* orthorhombic Th3AgC (thorium silver carbide) (Cmcm): r2SCAN meta-GGA spectral width of the hyperbolic regime 0.00 eV, average interband dielectric loss factor ε″ over the 800–2500 nm band 51
* hexagonal SrAg3Cd2 intermetallic (P6/mmm): r2SCAN meta-GGA bare conduction-electron plasma energy Ep 6.15 eV, lowest principal unscreened plasma frequency 5.18 eV, energy of the lowest-lying plasmon 4.05 eV, photon-energy span of the clear window above the plasmon 0.00 eV, plasmonic quality factor −ε1/ε2 at 633 nm 2.1, solar absorptance of an opaque sample 23 %